Simulation summary

| Formula | Symmetry | Case | Method | Lowest optical phonon at the zone centre (negative if imaginary) [cm⁻¹] |
|---|---|---|---|---|
| C12H14N4O6Zn | No. 2 | at 0.5 GPa | r²SCAN+D3(BJ) | 37.18 |